Simulation summary

Within HSE06+SOC, conduction-band electrons in strontium hexafluorozirconate (Cmme) (remark: The electrons are so heavy that they may hop rather than move in bands, which the calculation assumes) is found to have a Seebeck coefficient at 900 K (doping 1e+18 per cm³) of -835 μV/K, a Seebeck coefficient at 900 K (doping 1e+19 per cm³) of -636 μV/K, a Seebeck coefficient at 900 K (doping 1e+20 per cm³) of -438 μV/K and a Seebeck coefficient at 900 K (doping 1e+21 per cm³) of -238 μV/K.
Within r²SCAN+U, inverse spinel nickel aluminum oxide (P4122) (at 600 K) is found to have a median free path (heat carriers) of 82 nm, a median speed (heat carriers) of 5.1 km/s and a median lifetime (heat carriers) of 12 ps.
Within DFT (r2SCAN), LaCuZnP2 (P3m1) is found to have a rms displacement at 298 K (La, c) of 0.080 Å, a rms displacement at 298 K (La, perpendicular to c) of 0.074 Å, a rms displacement at 298 K (Cu, c) of 0.109 Å, a rms displacement at 298 K (Cu, perpendicular to c) of 0.110 Å, a rms displacement at 298 K (Zn, c) of 0.089 Å and a rms displacement at 298 K (Zn, perpendicular to c) of 0.102 Å.
SnGeS3 (P21/c) was studied in r²SCAN+rVV10, where its highest phonon frequency equals 441 cm-1, its highest longitudinal phonon frequency at gamma equals 438 cm-1, its mean phonon frequency equals 199 cm-1, its Debye temperature of the mean phonon frequency equals 382 K, its widest phonon gap equals 65 cm-1 and its zero point energy equals 37.0 meV/atom.